When the NdBi (111) surface (Fm-3m) (terminated by half a layer of Bi, with Nd beneath) is calculated with r2SCAN+rVV10, the Δz of surface Bi (positive away from the slab center) is -0.05 angstrom. When the (010) surface of Cr2B (Fddd) (ending in Cr over Cr2B2) is calculated with r2SCAN, the Δz of surface Cr (positive away from the slab center) is 0.00 angstrom. When the (010) surface of Na2UTeO7 (Ama2) (ending in half a plane of Na2Te2 over O and 2 O) is calculated with r2SCAN, the Δz of surface Na (positive away from the slab center) is -0.79 angstrom and the Δz of surface Te (positive away from the slab center) is -0.11 angstrom. We ran r2SCAN on the Ca2ScRuO6 (010) surface (P21/c) (O-terminated, with O and Ca beneath) and found that its Δz of surface O (positive away from the slab center) is -0.28 angstrom. We ran r2SCAN+rVV10 on the Ge2Se3 (01-111) surface (R-3m) (Se-terminated, with Ge beneath) and found that its Δz of surface Se (positive away from the slab center) is -0.08 angstrom. When the (010) surface of Sr4Ga(CN2)N3 (P21/c) (ending in half a plane of Sr over Sr) is calculated with r2SCAN, the Δz of surface Sr (positive away from the slab center) is -0.16 angstrom. When the LiPrO2 (001) surface (P21/c) (O-terminated, with LiPrO beneath) is calculated with r2SCAN, the Δz of surface O (positive away from the slab center) is -0.26 angstrom. When the (100) surface of TiW (P21/m) (ending in Ti over W, Ti and W) is calculated with r2SCAN, the Δz of surface Ti (positive away from the slab center) is -0.09 angstrom. When the ScNiAl2 (021) surface (Cmcm) (Sc-terminated, with Al beneath) is calculated with r2SCAN, the Δz of surface Sc (positive away from the slab center) is -0.15 angstrom. We ran r2SCAN on the Ag4Bi2O5 (101) surface (Pnna) (BiO-terminated, with O beneath) and found that its Δz of surface O (positive away from the slab center) is -0.14 angstrom and its Δz of surface Bi (positive away from the slab center) is -0.16 angstrom. We ran r2SCAN+rVV10 on the (001) surface of NbSbF10 (P-1) (ending in F over F) and found that its Δz of surface F (positive away from the slab center) is -0.05 angstrom. We ran r2SCAN on the α-ThSi2-type SrSi2 (112) surface (Si-terminated, with Sr beneath) and found that its Δz of surface Si (positive away from the slab center) is -0.06 angstrom. We ran r2SCAN+rVV10 on the (10-110) surface of TeSe2 (R-3m) (ending in Se over Se, Te and Se) and found that its Δz of surface Se (positive away from the slab center) is 0.02 angstrom. We ran r2SCAN on the (101) surface of Sc4GeSe3 (I4/mmm) (ending in half a plane of ScSe over ScSe and ScGe) and found that its Δz of surface Sc (positive away from the slab center) is -0.30 angstrom and its Δz of surface Se (positive away from the slab center) is 0.13 angstrom. We ran r2SCAN on the tetragonal MgH2 (101) surface (H-terminated, with Mg beneath) and found that its Δz of surface H (positive away from the slab center) is 0.02 angstrom. When the SrTi(PO4)2 (101) surface (C2/m) (terminated by 2 O, with 2 O and P beneath) is calculated with r2SCAN, the Δz of surface O (positive away from the slab center) is -0.21 angstrom. When the Ba5CrN5 (11-1) surface (C2/m) (N-terminated, with 2 Ba beneath) is calculated with r2SCAN+rVV10, the Δz of surface N (positive away from the slab center) is -0.39 angstrom. We ran r2SCAN on the inverse spinel Zn2SnO4 (100) surface (P4122) (terminated by half a layer of Zn2O4, with ZnSn beneath) and found that its Δz of surface O (positive away from the slab center) is 0.09 angstrom and its Δz of surface Zn (positive away from the slab center) is -0.28 angstrom. When the Ca4CoO6 (11-20) surface (R-3c) (terminated by 2 Ca, with 2 O beneath) is calculated with r2SCAN+U, the Δz of surface Ca (positive away from the slab center) is -0.25 angstrom. When the YAgSn2Se4 (10-1) surface (P2/m) (terminated by half a layer of AgSnSe2, with YSnSe2 beneath) is calculated with r2SCAN+rVV10, the Δz of surface Se (positive away from the slab center) is -0.05 angstrom, the Δz of surface Ag (positive away from the slab center) is -0.53 angstrom and the Δz of surface Sn (positive away from the slab center) is -0.22 angstrom. When the BaPtF6 (01-12) surface (R-3m) (F-terminated, with 2 F beneath) is calculated with r2SCAN, the Δz of surface F (positive away from the slab center) is -0.07 angstrom. We ran r2SCAN on the GdAlO3 (001) surface (Imma) (terminated by half a layer of O, with O beneath) and found that its Δz of surface O (positive away from the slab center) is -0.33 angstrom. We ran r2SCAN+rVV10 on the (010) surface of Cs2Mn3Te4 (Ibam) (ending in Mn over CsTe2) and found that its Δz of surface Mn (positive away from the slab center) is -2.85 angstrom. We ran r2SCAN+U on the (210) surface of cubic RbNiF3 (Pm-3m) (ending in half a plane of RbF over NiF2) and found that its Δz of surface Rb (positive away from the slab center) is -0.04 angstrom and its Δz of surface F (positive away from the slab center) is 0.03 angstrom.